First-principles data

Task: estimate the RPBE ΔSCF on r2SCAN+rVV10 geometries result for a surface Pd atom (bonded to 9 Pd, and to N of the adsorbate; 0.1 Å above the adsorbate-free surface's top heavy atom; one of 4 alike) beside the adsorbed product of the step N2H4 → NH2* + NH2* (N2H4 dissociates at its N-N bond) on clean (111) surface of palladium (surface coverage 0.95 nm⁻²) (remark: the product may have lower forms).
Answer: core-level Pd 3d5/2 binding energy (from the Fermi level, calibrated to one measured line) 335.51 eV and core-level Pd 3d5/2 binding-energy shift (relative to the substrate's own line) 0.43 eV